Computed values

1. monoclinic Ta₂TiGe₂Si₄ (space group C2): MACE-MPA-0 (machine-learned potential) bulk modulus B0 199 GPa
2. hexagonal SnMgLi₂ (space group P6₃/mmc): DFT (PBEsol) bulk modulus B0 32 GPa